DFT results

1. Ni-for-S substitution in a freestanding 2H-phase WS₂ monolayer: dielectric-dependent range-separated hybrid r2SCAN thermodynamically stable charge state with the Fermi level at mid-gap 0.00 e, maximum stable charge state 1 e, minimum stable defect charge q_min -1 e
2. O interstitial impurity inside a free-standing trigonal-prismatic (2H) MoS₂ monolayer: HSE06 hybrid DFT thermodynamically stable charge state with the Fermi level at mid-gap 0.00 e, only thermodynamically stable charge state 0.00 e